{"formula": "aqueous Si–O scission in a Si(OSiH₃)₃-OH cluster used to model SiO₂ (H2O as the attacking species, ethylenediamine as the promoter)", "case": "associative pathway, 3 additional explicit waters, etchant concentration 1 mol/L", "xc": "ωB97M-V/C-PCM//B3LYP-D4", "remark": "this method missed its lab check", "ΔG‡ of TS4 measured from the separated reactants at 25 °C (Si–O scission and H transfer) [kJ/mol]": 40.1, "G(product complex) − G(separated reactants) at 25 °C [kJ/mol]": 7.3}
{"formula": "the aqueous cleavage of the Si-O bond of SiF3-OSi(OH)3 (a cluster model of SiO2) by water (helped by F⁻)", "case": "3 further explicit waters, etchant at 1 mol/L, associative path", "xc": "ωB97M-V/C-PCM//B3LYP-D4", "remark": "this method missed its lab check; in ωB97M-V/SMD it lies below a neighboring minimum, so is no barrier from that side", "fourth transition-state free energy with respect to infinitely separated reactants (silicon–oxygen bond cleavage, 25 °C) [kJ/mol]": 6.0}
{"formula": "the aqueous cleavage of the Si-O bond of SiF3-OSi(OH)3 (a cluster model of SiO2) by H3PO4", "case": "2 further explicit waters, etchant at 1 mol/L, associative path", "xc": "ωB97M-V/SMD//B3LYP-D4", "remark": "this method missed its lab check; the vibrations don't confirm a saddle", "fourth transition-state free energy with respect to infinitely separated reactants (silicon–oxygen bond cleavage, 25 °C) [kJ/mol]": 42.0}
{"formula": "the aqueous cleavage of the Si-N bond of SiF3-NHSi(NH2)3 (a cluster model of silicon nitride) by HF with H3O⁺", "case": "3 further explicit waters, etchant at 1 mol/L, its parts already together, associative path", "xc": "ωB97M-V/SMD//B3LYP-D4", "remark": "this method missed its lab check; in ωB97M-V/SMD it lies below a neighboring minimum, so is no barrier from that side", "ΔG(TS4) vs. separated reactants (H transfer, 25 °C) [kJ/mol]": -91.7}
{"formula": "aqueous cleavage of the Ge-O bond of GeF₃-OSi(OH)₃ (a cluster model of a silicate of Ge) by acid hydrolysis with H₃O⁺", "case": "associative pathway, 3 additional explicit waters, etchant concentration 1 mol/L", "xc": "r2SCAN-D4/SMD//B3LYP-D4", "remark": "this method missed its lab check", "ΔG(TS4) relative to reactants at infinite separation, Ge-O breaks, 2 H transfers, 25 °C [kJ/mol]": 13.5, "G(product complex) − G(separated reactants) at 25 °C [kJ/mol]": -12.8}
{"formula": "the aqueous cleavage of the Si-Ge bond of SiF3-Ge(GeH3)3 (a cluster model of SiGe) by HF2⁻", "case": "3 further explicit waters, etchant at 1 mol/L, associative path", "xc": "ωB97M-V/C-PCM//B3LYP-D4", "remark": "this method missed its lab check; in ωB97M-V/SMD it lies below a neighboring minimum, so is no barrier from that side", "ΔG(TS4) vs. separated reactants (H transfer, 25 °C) [kJ/mol]": -23.7}
{"formula": "neutral hydrolysis in water of the Ge–O bond in the Ge silicate cluster model GeF₃–OSi(OH)₃", "case": "+3 explicit H2O, pure H2O, associative", "xc": "r2SCAN-D4/SMD//B3LYP-D4", "remark": "this method missed its lab check; in ωB97M-V/SMD it lies below a neighboring minimum, so is no barrier from that side", "ΔG(TS4) vs. separated reactants (H transfer, 25 °C) [kJ/mol]": -35.4}
{"formula": "Si(NH₂)₃-NH₂ + H₃PO₄ reaction in water (Si–N bond breaking, silicon nitride cluster model)", "case": "associative pathway, 4 additional explicit waters, etchant concentration 1 mol/L", "xc": "r2SCAN-D4/SMD//B3LYP-D4", "remark": "this method missed its lab check", "free energy of the fourth transition state (forming the Si–O bond) with respect to the isolated reactants at 25 °C [kJ/mol]": -40.5, "ΔG(INT4) vs. separated reactants (adduct, 25 °C) [kJ/mol]": -108.5, "Gibbs free energy of TS5 (H transfer) relative to the separated reactants at 25 °C [kJ/mol]": -80.3, "Gibbs free energy at 25 °C of adduct intermediate Int5 referenced to the infinitely separated reactants [kJ/mol]": -138.1, "Gibbs energy ΔG of transition state 6 (silicon–nitrogen bond cleavage) at 25 °C referenced to the reactants at infinite separation [kJ/mol]": -87.5, "G(product complex) − G(separated reactants) at 25 °C [kJ/mol]": -149.6}
{"formula": "B–O bond scission by HF(aq) in the B(OH)₂-OSi(OH)₃ cluster model of borosilicate glass", "case": "1 explicit waters beyond the reactants, c(etchant) = 1 mol/L, associative", "xc": "ωB97M-V/C-PCM//B3LYP-D4", "remark": "this method missed its lab check; in ωB97M-V/SMD it lies below a neighboring minimum, so is no barrier from that side", "fourth transition-state free energy with respect to infinitely separated reactants (boron–oxygen bond cleavage, 25 °C) [kJ/mol]": 39.2}
{"formula": "aqueous HO₂⁻ oxidation of Si–H in SiH(NH₂)₂-H, a hydrogen-rich nitride or polysilazane cluster model", "case": "reactants plus 3 explicit H2O, etchant conc. 1 M, multistep oxidative route", "xc": "ωB97M-V/SMD//B3LYP-D4", "remark": "this method missed its lab check; probably too high, as this functional overestimates saddles with a long O-O bond", "Gibbs energy of the fourth transition state relative to the separated reactants (H-O forms, Si-H breaks, O-O breaks and H transfer, 25 °C) [kJ/mol]": 55.3}
{"formula": "Si–Si bond rupture in aqueous medium with F⁻ as the etching species (silicon represented by the cluster SiF₃–Si(OH)₃)", "case": "associative pathway, 3 additional explicit waters, etchant concentration 1 mol/L", "xc": "LC-ωPBE-D3(BJ)/SMD//B3LYP-D4", "remark": "this method missed its lab check", "ΔG‡(TS4) vs. separated reactants, Si-O forms, H transfer, 25 °C [kJ/mol]": 83.1, "fourth-intermediate Gibbs energy measured from the separated reactants, with the bond broken and a new group on the center, 25 °C [kJ/mol]": 45.6, "free energy of TS5 (2 H transfers) relative to isolated reactants at 25 °C [kJ/mol]": 48.5, "G(product complex) − G(separated reactants) at 25 °C [kJ/mol]": -143.4}
{"formula": "Ti(OH)₃-NHTi(OH)₃ + HO₂⁻ in water, Ti-N cleavage with the O-O bond of HO₂⁻ preserved (cluster model of the oxidized surface of a nitride of Ti)", "case": "microsolvated by 3 extra waters, 1 mol/L etchant, metal binds the entering ligand first", "xc": "r2SCAN-D4/SMD//B3LYP-D4", "remark": "this method missed its lab check; includes the metal's uptake of water; the metal may hold too few waters; forms with a further bridge, which can be much lower, were left out", "fourth transition-state free energy with respect to infinitely separated reactants (titanium–nitrogen bond cleavage, 25 °C) [kJ/mol]": -100.3, "G(product complex) − G(separated reactants) at 25 °C [kJ/mol]": -181.4}
{"formula": "aqueous cleavage of the Hf-N bond of Hf(NH2)3-NHHf(NH2)3 (a cluster model of a nitrogen-rich nitride of Hf) by HF2⁻", "case": "microsolvated by 3 extra waters, 1 mol/L etchant, metal binds the entering ligand first", "xc": "PBE0-D3(BJ)/SMD//B3LYP-D4", "remark": "this method missed its lab check; includes the metal's uptake of water; the metal may hold too few waters; forms with a further bridge, which can be much lower, were left out", "ΔG(TS4) vs. separated reactants (H transfer, 25 °C) [kJ/mol]": -364.7, "G(INT4) − G(separated reactants), bond intact, new non-aqua group on the metal, 25 °C [kJ/mol]": -378.9, "ΔG of TS5 (Hf–N cleavage) vs. separated reactants at 25 °C [kJ/mol]": -346.0}
{"formula": "the aqueous cleavage of the Si-N bond of Si(NH2)F2-N(SiH3)2 (a cluster model of silicon nitride) by H2F3⁻", "case": "3 further explicit waters, etchant at 1 mol/L, associative path", "xc": "ωB97M-V/C-PCM//B3LYP-D4", "remark": "this method missed its lab check", "ΔG‡ of TS4 measured from the separated reactants at 25 °C (step with 2 H transfers) [kJ/mol]": -39.9, "ΔG(INT4) vs. separated reactants (adduct, 25 °C) [kJ/mol]": -70.0, "ΔG of TS5 (Si–N cleavage) vs. separated reactants at 25 °C [kJ/mol]": -50.6, "G(product complex) − G(separated reactants) at 25 °C [kJ/mol]": -128.9}
{"formula": "F⁻-mediated splitting of Si(OH)F₂-OSiH₃ (SiO₂ model cluster) at its Si–O bond under aqueous conditions", "case": "associative pathway, 4 additional explicit waters, etchant concentration 1 mol/L", "xc": "DLPNO-CCSD(T)/CBS//B3LYP-D4 plus ωB97M-V/SMD solvation", "remark": "this method missed its lab check; in ωB97M-V/SMD it lies below a neighboring minimum, so is no barrier from that side", "ΔG(TS4) vs. separated reactants (H transfer, 25 °C) [kJ/mol]": 55.5}
{"formula": "Br₂-induced oxidation in water of the Zn–Te linkage in a Zn(OH)(H₂O)₂–TeH cluster representing ZnTe", "case": "reactants plus 3 explicit H2O, etchant conc. 1 M, multistep oxidative route", "xc": "ωB97M-V/SMD//B3LYP-D4", "remark": "this method missed its lab check; the vibrations don't confirm a saddle; includes the metal's uptake of water; the metal may hold too few waters", "Gibbs energy of the fourth transition state relative to the separated reactants (Zn-Br forms and Zn-Te breaks, 25 °C) [kJ/mol]": -149.9}